First-principles data

compound; symmetry; case; theory; one-dimensional root mean square displacement of gold atoms at 298 K (PBEsol) [Å]
HfAuGa; #187; element: Au; PBEsol, harmonic; 0.075